DFT results

When ordered MnSn0.5Ge0.5 (I4mm) (+2% isotropic strain within the (001) plane) is calculated with GGA-PBEsol, the calculated E_gap is 0.00 eV. We ran HSE on La3CdO (Pm-3m) and found that its calculated E_gap is 0.00 eV. We ran r²SCAN on Ti2VNi3 (R-3m) (-1% uniaxial deformation along [1-100]) and found that its calculated E_gap is 0.00 eV. We ran HSE06@PBE on ordered AlP0.125As0.375Sb0.5 (C2) (-1.5% uniaxial deformation along [010]) and found that its calculated E_gap is 1.68 eV. When LaCuF6 (R-3m) (lattice fixed to that of AcCuF6) is calculated with HSE, the calculated E_gap is 3.33 eV. We ran evGW0@r2SCAN on tetragonal AgInSe2 and found that its calculated E_gap is 0.72 eV. As measured, it has a band gap of 1.18 eV. When W2CoCuAl4 (R-3m) is calculated with DFT-LDA, the calculated E_gap is 0.00 eV. When Na2LiWO3Br3 (R3) is calculated with r²SCAN, the calculated E_gap is 3.10 eV. When HfAl2F8 (C2/m) (-2% biaxial strain in the (010) plane) is calculated with DD-PBE0, the calculated E_gap is 5.74 eV. We ran LDA (VWN) on montroydite (HgO) (Pnma) (-0.75% uniaxial deformation along [100]) and found that its calculated E_gap is 1.10 eV. When unstrained HgO (Pnma) is measured, the band gap is 2.19 eV (photoconductivity). We ran r²SCAN on Cu2SnSeTe2 (Cmc2_1) (lattice fixed to that of Cu2GeSeTe2) and found that its calculated E_gap is 0.00 eV. We ran r2SCANh on Cd2ZnS2Se (Cmc2_1) and found that its calculated E_gap is 2.28 eV. When Li2BaSiO4 (I-42m) (+2% isotropic strain within the (100) plane) is calculated with B3PW91, the calculated E_gap is 6.57 eV. We ran M11 on Sr2TaNO3 (Immm) (at a pressure of 2 GPa) and found that its calculated E_gap is 7.06 eV. When NaSnCl3 (Cm) is calculated with evGW0@r2SCAN, the calculated E_gap is 5.24 eV. When SrRhIrGe2 (I-4m2) (+1.5% biaxial strain in the (110) plane) is calculated with HSE, the calculated E_gap is 0.00 eV. We ran r²SCAN on YPtMn (Pmma) (on the lattice of YNiMn) and found that its calculated E_gap is 0.00 eV. When Ba5In (P4/mmm) is calculated with HSE, the calculated E_gap is 0.00 eV. We ran HSE on AuAs3O6 (P2/m) and found that its calculated E_gap is 1.42 eV. We ran r²SCAN on CrIr2Rh (P4/mmm) and found that its calculated E_gap is 0.00 eV. When KMnBiCl6 (P312) (no spin) is calculated with GGA-PBEsol, the calculated E_gap is 0.00 eV. We ran GGA-PBEsol on ordered Sn1.5Si0.5Pb (P3m1) (lattice fixed to that of Sn3Ge2Si) and found that its calculated E_gap is 0.00 eV. When MgHfPtZn (P4_2/mmc) (+1.2% isotropic strain within the (001) plane) is calculated with HSE, the calculated E_gap is 0.00 eV. When BaCaPCl (R3m) is calculated with HSE, the calculated E_gap is 2.09 eV. When InB5P3Sb3 (P3m1) is calculated with HSE, the calculated E_gap is 0.00 eV. When B1 YN is calculated with DFT-LDA (remark: doubtful: the gap is so narrow that the bands may be crossed or inverted), the calculated E_gap is 0.08 eV. In the lab, it shows a band gap of 1.5 eV. We ran MGGAC on Li2ScMnSe4 (P2/m) and found that its calculated E_gap is 0.00 eV. We ran HSE on KSbSeTe (R3m) and found that its calculated E_gap is 1.30 eV. When Na2LiAu3C6 (R32) is calculated with AM05, the calculated E_gap is 1.92 eV. When FeZn3O4 (Amm2) (ferromagnetic alignment) is calculated with r²SCAN, the calculated E_gap is 0.00 eV. We ran DD-r2SCANH on Pb5Ge3O8 (I4mm) and found that its calculated E_gap is 1.92 eV. We ran r²SCAN on Li2SrNb2O7 (I4/mmm) (-1% biaxial strain in the (001) plane) and found that its calculated E_gap is 2.02 eV.